Within transition-state theory on rev-vdW-DF2//r²SCAN+rVV10 (no better than guessing on published processes), the initial uptake of tricarbonyl(trimethylenemethane)ruthenium after the inhibitor trimethoxy(propyl)silane (100 Pa; a full layer wherever it stays) on uncovered Ru(0001) compared with hydroxyl-covered monoclinic ZrO2(-111), bridging OH density 4.5 nm⁻² (under 10 Pa of precursor) (remark: this method missed its lab check on sticking probabilities; first steps on ideal surfaces, not a film's selectivity; this approach missed its lab check on selectivity; uptake on Ru(0001) may be too high; uptake on ZrO2 may be too low) is found to have a log10 of the uptake rate on Ru(0001) over that on ZrO2 (150 °C) of 35.6, a log10 of the uptake rate on Ru(0001) over that on ZrO2 (250 °C) of 28.6 and a log10 of the uptake rate on Ru(0001) over that on ZrO2 (350 °C) of 23.9.